We ran DFT-r2SCAN on Ba3ZrHf2O9 in P4/mmm, no. 123 and found that its volume is 14.6 Å³/atom.